When MgGa2Hf2Se8 in P-3m1 is calculated with r²SCAN+rVV10, the bulk modulus B0 is 35 GPa.